DFT results

HSE06 run on Wadsley–Roth Nb9VO25, (120) surface plane, O termination above O, O and O, from the bulk band edges finished: ionisation energy = 8.72 eV
r²SCAN run on SrS (Pm-3m), (211) surface, ending in SrS over SrS, from the bulk band edges finished: ionisation energy = 4.16 eV
r²SCAN run on Y2HfO5 (Cmcm), (110) surface plane, 2 O termination above O finished: displacement of surface oxygen atoms away from the middle of the slab = -0.02 angstrom
HSE06 run on Rb2Zn3S4 (Ibam), (010) surface plane, Zn termination above 2 S, from the bulk band edges finished: ionisation energy = 5.88 eV
r²SCAN with HSE06 band edges run on calcium selenogallate (Fddd), v(Ga), 32h site at (0.08, 0.3, 0.25) (remark: further charges may be stable) finished: spectral width of the emission at T = 300 K (e⁻ capture, initial q = -2) = 0.38 eV
r²SCAN+rVV10 with HSE06 band edges run on Zn2TeSe (I-42d), Se(Te), in the growth limit that most favours this defect finished: formation energy in the 0 charge state with the Fermi level at the valence band maximum = 0.03 eV
r²SCAN run on Sc2TeS (R3m) finished: formation enthalpy = -1.72 eV/atom
r²SCAN+rVV10 run on Au2SnF8 (P-1), (1-11) surface plane, F termination above F and AuF finished: bulk CBM minus lowest unoccupied surface-state energy = 0.55 eV, mean tensile surface stress (τ11 + τ22)/2 = 0.1 N/m